Computed values

At the LAK on r2SCAN geometries level, an In atom (bonded to 5 O; 2.63 Å from the defect) at an O vacancy (charge +2; the missing O was bonded to 2 In and 1 Ga; nearest metals Ga at 1.9 Å, In at 2.4 Å, In at 2.6 Å, Ga at 3.5 Å and Ga at 3.5 Å) in amorphous InGaZnO₄ cooled from the melt at 270 K/ps (remark: such values missed their lab check, which had only other elements; a learned potential made the glass) shows a nuclear quadrupole interaction constant C_Q(¹¹⁵In) of 183 MHz.